| compound | case | method | remark | ⟨ICOHP⟩ of intact O–Zn back bonds, before modification, surface O sites taking up 1 added H [eV] | mean ICOHP of the intact O–Zn back bonds after modification, for surface O bonded to 1 added H [eV] |
|---|---|---|---|---|---|
| HF-exposed hydroxylated wurtzite ZnO(0001) surface (initially 5.6 bridging OH per nm², 1.8 HF per nm² adsorbed) | cell area 1.08 nm² | r2SCAN+rVV10 | a rebuilt layer, which a real surface needn't reach; from a provisional projection; the polar slab has an unscreened field | -1.41 | -1.60 |